formula; case; method; remark; single-point removal energy of neutral HfF₂ with no geometry optimization [eV]
hydroxylated monoclinic HfO2(-111), with 2.3 terminal OH and 2.3 bridging OH per nm², then modified (OH replaced by F: 3.1 per nm²); recoil ejection of HfF2 from the surface, kick along the outward normal to the group HfF2 as a whole with ligands that it shared with its neighbours, which has 5 Hf-O and 1 F-Hf bonds to the surface and whose Hf lies 1.85 Å below the highest atom, 1.31 nm² cell at 0 K; DFT-r2SCAN; not checked against measurements; 17.84